Computed values

With r2SCAN+U, we obtain for quadruple perovskite TmCu₃Fe₄O₁₂ (remark: 4f levels left out; 4f moments left out) a slope of Eg versus pressure of -7.9 meV/GPa, a computed band gap volume deformation potential of 1.68 eV, a computed volume deformation potential of the minimum direct band gap of 1.77 eV, a d ln μ/d ln V of the magnetic moment μ of 0.14 and a modulus of hydrostatic compression of 213 GPa.
With r2SCAN+U+rVV10, we obtain for CoMoTeO₆ [No. 18] a slope of Eg versus pressure of -43.9 meV/GPa, a computed band gap volume deformation potential of 2.82 eV, a computed volume deformation potential of the minimum direct band gap of 3.00 eV, a d ln μ/d ln V of the magnetic moment μ of 0.03 and a modulus of hydrostatic compression of 64.3 GPa.
Calculations on Mg₂ZnMoN₄ [No. 121] with r²SCAN yield a slope of Eg versus pressure of 12.2 meV/GPa, a computed band gap volume deformation potential of -1.70 eV, a computed volume deformation potential of the minimum direct band gap of -1.80 eV and a modulus of hydrostatic compression of 140 GPa.
Calculations on C8H13NO3S [P21] with r2SCAN+rVV10 yield a slope of Eg versus pressure of 120 meV/GPa, a computed band gap volume deformation potential of -1.66 eV, a computed volume deformation potential of the minimum direct band gap of -1.96 eV and a modulus of hydrostatic compression of 13.8 GPa.
With r2SCAN+rVV10, we obtain for C14H11ClN2O [P-1] a slope of Eg versus pressure of -35.3 meV/GPa, a computed band gap volume deformation potential of 0.45 eV, a computed volume deformation potential of the minimum direct band gap of 0.66 eV and a modulus of hydrostatic compression of 12.6 GPa.
With r2SCAN+rVV10, we obtain for C6H10Cl2N2O [P-1] a slope of Eg versus pressure of -77.9 meV/GPa, a computed band gap volume deformation potential of 1.30 eV, a computed volume deformation potential of the minimum direct band gap of 1.20 eV and a modulus of hydrostatic compression of 16.7 GPa.
Calculations on CuZn₂SbSe₄ [No. 121] with r2SCAN+rVV10 yield a slope of Eg versus pressure of -31.2 meV/GPa, a computed band gap volume deformation potential of 1.92 eV, a computed volume deformation potential of the minimum direct band gap of 0.03 eV and a modulus of hydrostatic compression of 61.5 GPa.
With r²SCAN, we obtain for Eu₃Sb₅O₁₂ [No. 217] a slope of Eg versus pressure of 14.7 meV/GPa, a computed band gap volume deformation potential of -0.95 eV, a computed volume deformation potential of the minimum direct band gap of -0.97 eV, a d ln μ/d ln V of the magnetic moment μ of 0.11 and a modulus of hydrostatic compression of 64.7 GPa.
Calculations on SrCuSi4O10 [P4/ncc] with r²SCAN yield a slope of Eg versus pressure of 9.8 meV/GPa, a computed band gap volume deformation potential of -0.94 eV, a computed volume deformation potential of the minimum direct band gap of -2.61 eV, a d ln μ/d ln V of the magnetic moment μ of 0.03 and a modulus of hydrostatic compression of 95.6 GPa.
Calculations on ErCuS₂ [No. 62] with r²SCAN (remark: 4f levels left out) yield a slope of Eg versus pressure of -17.1 meV/GPa, a computed band gap volume deformation potential of 1.37 eV, a computed volume deformation potential of the minimum direct band gap of 0.56 eV and a modulus of hydrostatic compression of 80.3 GPa.
Calculations on Ba₂SrAl₂As₄ [No. 12] with r2SCAN+rVV10 yield a slope of Eg versus pressure of -48.9 meV/GPa, a computed band gap volume deformation potential of 2.09 eV, a computed volume deformation potential of the minimum direct band gap of 1.96 eV and a modulus of hydrostatic compression of 42.7 GPa.
Calculations on cubic perovskite CsCaBr₃ with r2SCAN+rVV10 yield a slope of Eg versus pressure of 126 meV/GPa, a computed band gap volume deformation potential of -3.08 eV, a computed volume deformation potential of the minimum direct band gap of -2.93 eV and a modulus of hydrostatic compression of 24.4 GPa.
With r2SCAN+rVV10, we obtain for C7H5Cl2FN2O3 [P-1] a slope of Eg versus pressure of -50.8 meV/GPa, a computed band gap volume deformation potential of 0.74 eV, a computed volume deformation potential of the minimum direct band gap of 1.09 eV and a modulus of hydrostatic compression of 14.6 GPa.
With r2SCAN+rVV10, we obtain for 12R-PbI₂ [No. 166] a slope of Eg versus pressure of -145 meV/GPa, a computed band gap volume deformation potential of 2.04 eV, a computed volume deformation potential of the minimum direct band gap of 2.04 eV and a modulus of hydrostatic compression of 14.1 GPa. When PbI2 (P-3m1) is measured, the bulk modulus is 15.3 GPa. When PbI2 (phase not stated) is measured, the pressure slope of the gap is -165 meV/GPa (80 K, shift of n = 1 exciton peak).
With r2SCAN+rVV10, we obtain for Ga₃Cl₇ [No. 33] a slope of Eg versus pressure of -69.5 meV/GPa, a computed band gap volume deformation potential of 0.81 eV, a computed volume deformation potential of the minimum direct band gap of 0.75 eV and a modulus of hydrostatic compression of 11.7 GPa.
With r²SCAN, we obtain for K₃PaF₈ [No. 139] a slope of Eg versus pressure of 43.7 meV/GPa, a computed band gap volume deformation potential of -1.62 eV, a computed volume deformation potential of the minimum direct band gap of -1.65 eV and a modulus of hydrostatic compression of 37.2 GPa.